Calculated properties

Calculations on monoclinic LuP2O2N3 (P2_1/c, monoclinic) with HSEsol yield a net magnetization of 0.00 μ_B/atom.
With r²SCAN, we obtain for orthorhombic tin dioxide (SnO2) (Pbcn, orthorhombic) a net magnetization of 0.00 μ_B/atom.
With HSE06, we obtain for monoclinic ordered Ga0.2Al0.8As0.6P0.4 (P2_1, monoclinic) a net magnetization of 0.00 μ_B/atom.
With r²SCAN, we obtain for TiTa5C2N (Cm) a net magnetization of 0.00 μ_B/atom.
With r2SCAN+rVV10, we obtain for monoclinic La38As31Te10 (C2/m, monoclinic) a net magnetization of 0.00 μ_B/atom.
Calculations on tetragonal Ca3SiBr2 (I4/mmm, tetragonal) with r2SCAN+rVV10 yield a net magnetization of 0.00 μ_B/atom.
With PBEsol, we obtain for Hf5Si3N (P63/mcm) a net magnetization of 0.00 μ_B/atom.
Calculations on Sr4MgV3O13 (P-1) with r2SCAN+U yield a net magnetization of 0.00 μ_B/atom.